First-principles data

Ag2O3 in Fdd2, (110) surface, 4.0 Å film | r²SCAN | surface energy σ: 1.61 J m⁻²
hexagonal Fe3W2Si in P63/mmc, #194 | PBEsol (remark: without LO-TO splitting) | top zone-centre optical mode: 481 cm⁻¹